Computed values

hexagonal Sn3Mg2O8 [P6_3mc]; r2SCAN+rVV10; magnetic moment 0.00 μB per atom
RbTbSe4 [P4/nbm]; r2SCAN (remark: 4f moments left out); magnetic moment 0.00 μB per atom
tetragonal CrHf5Sb2 [I4/mcm]; r2SCAN; magnetic moment 0.00 μB per atom
CF-type monocalcium aluminate; r2SCAN+rVV10; magnetic moment 0.00 μB per atom
monoclinic La2C3N6 [C2/m]; r2SCAN; magnetic moment 0.00 μB per atom
tetragonal In2Rh2La [P4/nmm]; r2SCAN; magnetic moment 0.00 μB per atom
monoclinic MoSb7As24Te48 [Cm]; r2SCAN+rVV10 (remark: the magnetic order is undecided); magnetic moment 0.04 μB per atom
paraelectric LN [R-3c]; r2SCAN+rVV10; magnetic moment 0.00 μB per atom